DFT results

RuPS (P21, No. 4) by r²SCAN -> excess energy of the non-polar reference phase over the polar crystal 482 meV per atom
HgCd4Se5 (P3m1, No. 156) by r2SCAN+rVV10 -> excess energy of the non-polar reference phase over the polar crystal 91.2 meV per atom
CdZnTe2 (P3m1, No. 156) by r2SCAN+rVV10 -> excess energy of the non-polar reference phase over the polar crystal 208 meV per atom
wurtzite GaP (P63mc) by r²SCAN -> excess energy of the non-polar reference phase over the polar crystal 401 meV per atom
Ba2BiInTe5 (Cmc21, No. 36) by r2SCAN+rVV10 -> excess energy of the non-polar reference phase over the polar crystal 105 meV per atom
Sr2YGaTe5 (Cmc21, No. 36) by r2SCAN+rVV10 -> excess energy of the non-polar reference phase over the polar crystal 146 meV per atom
majindeite (Mg2Mo3O8) by r2SCAN+U -> excess energy of the non-polar reference phase over the polar crystal 157 meV per atom
RbClO3 (R3m) by r²SCAN -> excess energy of the non-polar reference phase over the polar crystal 1108 meV per atom
CrO3 (chromium(VI) oxide) (Ama2, No. 40) by r2SCAN+rVV10 -> excess energy of the non-polar reference phase over the polar crystal 184 meV per atom
wurtz-stannite Ag2CdSnS4 by r2SCAN+rVV10 -> excess energy of the non-polar reference phase over the polar crystal 111 meV per atom
HgCdTe2 (P3m1, No. 156) by r2SCAN+rVV10 -> excess energy of the non-polar reference phase over the polar crystal 141 meV per atom
AgBi2RhO6 (R3, No. 146) by r²SCAN -> excess energy of the non-polar reference phase over the polar crystal 59.7 meV per atom
15R-silicon carbide by r²SCAN -> excess energy of the non-polar reference phase over the polar crystal 766 meV per atom
Y3CuSiS7 (P63, No. 173) by r²SCAN -> excess energy of the non-polar reference phase over the polar crystal 326 meV per atom
YMoN3 (Pmc21) by r²SCAN -> excess energy of the non-polar reference phase over the polar crystal 158 meV per atom
K3O(NO2) (I4cm, No. 108) by r²SCAN -> excess energy of the non-polar reference phase over the polar crystal 761 meV per atom